First-principles data

According to HISS, substitutional Zr on the Hf site (Zr_{Hf}) in cubic Hf3VC4 (Pm-3m) (1/12 substitution) has a DOS within ~0.4 eV of EF of 0.219 states/eV per atom.

At the PBEsol level, MgZnGa (C2/m) shows a DOS within ~0.4 eV of EF of 0.304 states/eV per atom.

According to r2SCAN, the neutral Ti vacancy (V_{Ti}) in tetragonal Ti2PtSi2 (P4/mbm) (30 atoms/cell) has a DOS within ~0.4 eV of EF of 0.525 states/eV per atom.

At the r2SCAN-L level, the neutral Y vacancy (V_{Y}) in tetragonal LaYRh4Si4 (P4/mmm) (40 atoms/cell) shows a DOS within ~0.4 eV of EF of 0.466 states/eV per atom.

At the HSE12s level, a neutral Ga antisite on the Ir site (Ga_{Ir}) in rhombohedral BaCaIrGa (R3m) (28 atoms/cell) shows a DOS within ~0.4 eV of EF of 0.666 states/eV per atom.

At the PBEsol level, substitutional Hf on the Zr site (Hf_{Zr}) in C15 ZrCo2 (Fd-3m) (1/8 substitution) shows a DOS within ~0.4 eV of EF of 1.270 states/eV per atom.

At the revTPSS level, orthorhombic ScTaC2 (Pmmn) shows a DOS within ~0.4 eV of EF of 0.162 states/eV per atom.

At the r2SCAN level, triclinic Ti3Se (P1) shows a DOS within ~0.4 eV of EF of 0.777 states/eV per atom.

At the TM level, the neutral Pt vacancy (V_{Pt}) (site 1 of 3) in trigonal TaPt3S4Se4 (P3m1) (36 atoms/cell) shows a DOS within ~0.4 eV of EF of 0.431 states/eV per atom.

At the r2SCAN level, hexagonal Ta9Co2S6 (P-62m) shows a DOS within ~0.4 eV of EF of 0.503 states/eV per atom.

According to optPBE-vdW, substitutional Ga on the Zn site (Ga_{Zn}) in tetragonal Sr5Mg4Zn (P4/mmm) (1/4 substitution) has a DOS within ~0.4 eV of EF of 0.847 states/eV per atom.

At the HSE12s level, a neutral Se vacancy (next to 1 Al and 1 Ga) in In4Ga3AlSe8 (P-42m) (32-atom cell) shows a DOS within ~0.4 eV of EF of 0.110 states/eV per atom.

According to r2SCAN, hexagonal VAl5 (P6322) has a DOS within ~0.4 eV of EF of 0.450 states/eV per atom, a spin polarisation in the vicinity of the Fermi level of -44.93 % and a maximum site-projected spin moment of 0.868 Bohr magnetons.

According to LDA, substitutional Sb on the Sn site (Sb_{Sn}) in cubic Fe3SnC (Pm-3m) (1/8 substitution) has a DOS within ~0.4 eV of EF of 1.109 states/eV per atom.

At the PBEsol+SOC level, rhombohedral Nb2Cr3Si (R-3m) shows a DOS within ~0.4 eV of EF of 0.678 states/eV per atom.

According to mBEEF, the neutral Pt vacancy (V_{Pt}) in rhombohedral PtNi3GeSi3 (R3) (32 atoms/cell) has a DOS within ~0.4 eV of EF of 0.396 states/eV per atom.

At the PBEsol level, substitutional Nb on the Ti site (Nb_{Ti}) (next to 9 Pd and 5 Ti) in tetragonal Ti3Pd5 (P4/mmm) (1/12 substitution) shows a DOS within ~0.4 eV of EF of 0.796 states/eV per atom.

According to HSE06, V substituting for Nb (site 1 of 2) in HfNb2Si2C5 (Cm) (1 in 6) (remark: doubtful: the cell isn't fully relaxed) has a DOS within ~0.4 eV of EF of 0.245 states/eV per atom.

According to r2SCAN, a neutral Pt antisite on the Ni site (Pt_{Ni}) (next to 6 Ni and 6 Pt) in monoclinic NiPt (P2/m) (36 atoms/cell) has a DOS within ~0.4 eV of EF of 0.918 states/eV per atom, a spin polarisation in the vicinity of the Fermi level of -49.11 %, a total magnetic moment per cell of 20.84 Bohr magnetons and a maximum site-projected spin moment of 0.987 Bohr magnetons.

According to r2SCAN-L, SrPdRuGe2 (I-4m2) has a DOS within ~0.4 eV of EF of 0.408 states/eV per atom.

At the HSE06 level, tetragonal Hf2TiGe2 (P4/mbm) shows a DOS within ~0.4 eV of EF of 0.554 states/eV per atom.

At the WC level, rhombohedral LaYSbBi (R3m) shows a DOS within ~0.4 eV of EF of 0.196 states/eV per atom.

At the HSE06 level, substitutional Au on the Ir site (Au_{Ir}) in A15 V3Ir (Pm-3n) (1/8 substitution) shows a DOS within ~0.4 eV of EF of 0.507 states/eV per atom.

At the AM05 level, monoclinic Hf8CN7 (P2/m) shows a DOS within ~0.4 eV of EF of 0.226 states/eV per atom.

According to r2SCAN, orthorhombic MgCu2O4 (Imma) (remark: doubtful) has a DOS within ~0.4 eV of EF of 0.461 states/eV per atom, a maximum site-projected spin moment of 0.682 Bohr magnetons and a spin polarisation in the vicinity of the Fermi level of -62.05 %.

At the r2SCAN level, hexagonal La5CuBi3 (P63/mcm) (remark: doubtful: a missing or small moment may come from starting with too little spin, or none) shows a DOS within ~0.4 eV of EF of 1.031 states/eV per atom.

At the PBEsol level, a neutral Te antisite on the Ag site (Te_{Ag}) (5-fold site) in monoclinic Ag3TeS3 (P21/m) (28 atoms/cell) shows a DOS within ~0.4 eV of EF of 0.349 states/eV per atom.

At the AM05 level, substitutional Au on the Rh site (Au_{Rh}) in tetragonal Y2IrRh (P4/mmm) (1/8 substitution) shows a DOS within ~0.4 eV of EF of 0.458 states/eV per atom.

According to PBEsol, substitutional Zn on the W site (Zn_{W}) in δ-WN (P-6m2) (1/18 substitution) has a DOS within ~0.4 eV of EF of 0.464 states/eV per atom.

At the PBEsol level, tetragonal Mn2Ni12AlCd (I4/mmm) shows a DOS within ~0.4 eV of EF of 1.159 states/eV per atom, a spin polarisation in the vicinity of the Fermi level of -3.52 %, a maximum site-projected spin moment of 3.006 Bohr magnetons and a mixing energy relative to MnNi6Cd and MnNi6Al in the P4/mmm structure of 2.316 meV atom⁻¹.

According to PBEsol+SOC, tetragonal Ti2TaNbRu2Al10 (I4/mmm) has a DOS within ~0.4 eV of EF of 0.646 states/eV per atom and a mixing energy relative to TiTaRuAl5 and TiNbRuAl5 in the P4/mmm structure of -0.050 meV atom⁻¹.

According to PBEsol, substitutional Bi on the Si site (Bi_{Si}) in tetragonal Ta2Si (I4/mcm) (1/8 substitution) has a DOS within ~0.4 eV of EF of 0.621 states/eV per atom.